Calculated properties

## Nb$_{2}$O$_{5}$ in P2/m, No. 10
PBEsol results
density: 4.592 g/cm³
mean distance to the nearest neighbour: 1.929 Å
mean distance from Nb to its 6 nearest neighbours: 1.988 Å
measured: density = 4.55 g/cm³ (H-Nb2O5)

## NaSrP(10$\bar{1}$0) surface in P$\bar{6}$2m, No. 189, d$_{slab}$ = 20.0 Å
PBE0@PBE results
theoretical band gap: 1.9 eV

## C15 ZrMo$_{2}$, neutral missing Zr atom (v$_\text{Zr}$), 24-atom host supercell
r²SCAN+rVV10 results
density of states within about 0.4 eV of the Fermi level: 0.789 states/eV per atom

## PbSiGe2 in P-4m2
PBEsol results
lattice constant a: 4.149 Å
lattice constant c: 6.007 Å

## PdNi$_{2}$ in Immm, No. 71
PBE results
volume: 12 Å³ per atom

## ordered Hf$_{0.5}$Ti$_{0.5}$Se$_{2}$ in C2/m, No. 12, two-dimensional crystal, 1 monolayer
r²SCAN+D3(BJ) results
energy of formation: -1.3 eV per atom

## HgZn3S4 in Pm, As substituting for S (site 3 of 4), under +2% of biaxial strain in the (010) plane ({11-20} on the underlying hexagonal axes), 1 in 16
LDA results
remark: doubtful: it includes the strain energy of another functional's geometry
substitution energy: 2.5 eV

## WMoSSe3 in Pmn21, sheet, 3 layers
HSE06@PBE results
remark: doubtful
ionization potential: 4.6 eV

## ω-WB$_{2}$, neutral missing B atom (v$_\text{B}$) (site 1 of 3), 48-site supercell, μ_B at the B-rich limit
PET-MAD-S 1.6 (machine-learned potential) results
defect formation energy: 2.6 eV

## Ta2WCN2 (010) in Amm2, film thickness 17.5 Å
PBEsol results
mean distance to the nearest neighbour: 2.169 Å
distance between the film's outermost nuclei: 15.91 Å
shortest distance between two atoms: 2.077 Å

## BaCaLiMgZn$_{2}$ in Pm, No. 6
PBE results
mean distance from Mg to its 12 nearest neighbours: 3.288 Å
mean distance from Li to its 12 nearest neighbours: 3.289 Å

## SnO$_{2}$, film, in (100) orientation,, thickness t ≈ 11 Å
r2SCAN results
electron affinity: 6.4 eV

## Ni$_{2}$CuAl in Pmm2, No. 25
PBEsol results
bulk modulus: 176 GPa

## RuMo$_{2}$IrSi$_{8}$ in Cmmm, No. 65
PET-OMAD-S (machine-learned potential) results
remark: doubtful: the cell and its end members may not have kept one structure
energy of mixing from RuMo3Si8 and RuIr3Si8 in the Cmmm structure: 36.73 meV/atom

## ordered NbAs$_{0.5}$P$_{0.5}$ in Pc, No. 7, substitutional Ti on the Nb site (Ti$_\text{Nb}$) (site 2 of 2), 1 of 16 replaced
PBEsol results
theoretical gap between filled and empty levels: 0.000 eV

## wurtzite GaN(10$\bar{1}$0) surface, d$_{slab}$ = 11.0 Å
PBEsol results
surface energy: 1.8 J/m²